Computed values

compound	symmetry	case	functional	remark	result
beta-Si3N4	#176	oxygen-silicon pair (O(N)–Si(N)), energetically preferred configuration in each charge state	hybrid DFT (HSE06)	it may have changed its form; not checked against measurements	formation energy at +2% (001) biaxial strain relative to the unstrained crystal, q = 0 -657 meV
Si2N2O	Cmc21	O on N's site next to a vacancy of Si, in its lowest form at each charge	hybrid DFT (HSE06)	it may have changed its form; not checked against measurements	E_form(ε_biax = +2%) − E_form(ε_biax = 0), (001) plane, q = -1, E_F = E_V -115 meV
4H-SiC	-	boron-fluorine pair (B(C)–F(i)), energetically preferred configuration in each charge state	hybrid DFT (HSE06)	a charge isn't stable at this strain; not checked against measurements	E_form(ε_biax = +2%) − E_form(ε_biax = 0), (001) plane, q = +1, E_F = E_V -315 meV
HfO2	Pca21	W on Hf's site, in its lowest form at each charge	hybrid DFT (HSE06)	the supercell may bias an open shell's anisotropy; it may have changed its form; not checked against measurements	E_form(ε_biax = +2%) − E_form(ε_biax = 0), (001) plane, q = +1, E_F = E_V 68 meV
A-La2O3	-	fluorine-vacancy pair (F(O)–V(La)), energetically preferred configuration in each charge state	hybrid DFT (HSE06)	the supercell may bias an open shell's anisotropy; a charge isn't stable at this strain; not checked against measurements	E_form(ε_biax = +2%) − E_form(ε_biax = 0), (001) plane, q = -3, E_F = E_V -558 meV
ordered Hf0.5Zr0.5O2	#7	tungsten substitutional on hafnium (W(Hf)), ordered alloy, lowest-energy configuration for each charge state	hybrid DFT (HSE06)	the supercell may bias an open shell's anisotropy; it may have changed its form; not checked against measurements	E_form(ε_biax = +2%) − E_form(ε_biax = 0), (001) plane, q = +1, E_F = E_V 50 meV
α-quartz SiO2	-	carbon-oxygen pair (C(Si)–O(i)), energetically preferred configuration in each charge state	hybrid DFT (HSE06)	the supercell may bias an open shell's anisotropy; it may have changed its form; not checked against measurements	E_form(ε_biax = +2%) − E_form(ε_biax = 0), (001) plane, q = +1, E_F = E_V 86 meV
α-Ti	-	cobalt at a substitutional site (Co(Ti))	DFT (PBEsol)	it may have changed its form; this method missed its lab check	ΔE_f at +2% biaxial strain in the (001) plane 47 meV
wurtzite GaN	P63mc	O on N's site next to interstitial F, in its lowest form at each charge	hybrid DFT (HSE06)	it may have changed its form; not checked against measurements	formation energy at +2% (001) biaxial strain relative to the unstrained crystal, q = 0 -206 meV
wurtzite AlN	P63mc	C on N's site next to Si on Al's site, in its lowest form at each charge	hybrid DFT (HSE06)	the pair may not be bound; a charge isn't stable at this strain; not checked against measurements	E_form(ε_biax = +2%) − E_form(ε_biax = 0), (001) plane, q = +2, E_F = E_V 204 meV
Si	-	tellurium at a substitutional site (Te(Si)), energetically preferred configuration in each charge state	hybrid DFT (HSE06)	a charge isn't stable at this strain	formation energy at +2% (001) biaxial strain relative to the unstrained crystal, q = 0 -243 meV